Computed values

Compound, Case, Theory, Remark, Result
"Au/Si(100)-p(2×2) (single adatom, clean surface with buckled dimers)", no reaction with the surface, HSE06+D3(BJ)//r2SCAN+rVV10, the same calculation in r2SCAN+rVV10 missed its lab check; may include a change of the surface itself; the program warned about an electronic state, "atomic binding energy to the surface, referenced to the atom in vacuum (positive if bound) 3.39 eV"
"TiN/Zn0.67Mg0.33O/TiN stack in short circuit ((0001)-oriented wurtzite film, N-terminated (111) electrodes)", "8 cation planes in the film, cation-ordered with zigzag chains of the minority species, lattice mismatch taken up by straining the rock-salt TiN, sharp-interface monodomain model", r2SCAN+rVV10, "not checked against measurements; the electrode is strained by up to 6.1%; an electrode reconstructed; a band edge is near the Fermi level in r2SCAN+rVV10, so carriers may spill into the film", out-of-plane E-field in the film (negative if depolarizing) 4.6 MV/cm
"TaCl5 on OH-terminated 4H-SiC(0001), all top-layer Si dangling bonds capped by OH", "molecular adsorption, coverage 1.02 nm⁻²", r2SCAN+rVV10, an idealized termination, surface distortion energy 0.02 eV; ΔE_def of the adsorbate 0.11 eV; interaction energy of the deformed adsorbate and surface -0.60 eV; non-local dispersion part of the adsorption energy -0.40 eV; ZPE change on adsorption 0.01 eV; maximum harmonic frequency of the adsorbate 428 cm-1
amorphous Al2O3 with 7.2 OH per nm², "inhibitor layer of (dimethylamino)trimethylsilane (bound by SiMe3(NMe2) + H* → SiC3H9* + C2H7N), 1.11 nm² cell", optB88-vdW//r2SCAN+rVV10, r2SCAN+rVV10 missed its lab check on layers' densities and losses; one patch of a glass that a learned potential made; the slab has a lower form, coverage-dependent reaction energy per added molecule (0 to 0.9 molecules per nm²) -1.13 eV; coverage-dependent reaction energy per added molecule (0.9 to 1.8 molecules per nm²) -1.18 eV; coverage-dependent reaction energy per added molecule (1.8 to 2.7 molecules per nm²) -1.04 eV; coverage-dependent reaction energy per added molecule (2.7 to 3.6 molecules per nm²) -0.39 eV
normal-density SiO2 continuous random network generated by bond switching, "one NH3 molecule, at the bottleneck of one simulation cell, within a ring of 7 Si and 7 O, centered 1.94 Å from the nearest atom of the unperturbed glass, shortest contact H···O 1.79 Å", PBE0-D3(BJ) on r2SCAN+rVV10 geometries, not checked against measurements; the glass is a bond-switching model, "permeation barrier (highest point on the lowest-barrier path through the glass, relative to the free gas) 0.28 eV; diffusion energy barrier ΔE_diff (top of the easiest pathway through the glass, with the lowest-energy site as zero) 1.08 eV"
"two-layer GaS in parallel orientation (lower layer AbbA, upper layer BccB)", "stacking listed bottom to top, anions in uppercase, under an out-of-plane electric field D/ε0, positive pointing up, fixed atomic positions, step = top minus bottom vacuum potential, excluding the drop of the applied field itself", r2SCAN+rVV10, not checked against measurements, electrostatic potential step Δφ at 2 V/nm 2471.9 mV
zinc oxide, "fluorine–nitrogen defect pair (F_O–N_O), charge +1, spin 1/2, about Cs symmetry, nucleus: Zn with 1 N at 1.94 Å and 3 O at 1.98 to 1.99 Å, 1.94 Å from the atom with the most spin", HSE06, -, quadrupole coupling constant of ⁶⁷Zn -13.9 MHz; nuclear quadrupole coupling asymmetry η 0.44; integrated spin magnetization in the atom's Voronoi volume 0.012 electrons; s-projected spin magnetization within the atom's PAW sphere -0.006 electrons; p-projected spin magnetization within the atom's PAW sphere -0.006 electrons; d-projected spin magnetization within the atom's PAW sphere 0.021 electrons
adsorbate-free Ru(0001), "Cl atom (in ClSi; bonded to Si) of reacted Si2Cl6 (split into ClSi (on Ru), 3 × Cl (on Ru) and Cl2Si (on Ru)), at a coverage of 0.99/nm²", PBEsol ΔSCF on r2SCAN+rVV10 geometries, not checked against measurements; other products may be lower, Cl 2p3/2 CLS vs. Si-bonded Cl in gas-phase Si2Cl6 (WF of the adsorbate-free surface added) -1.97 eV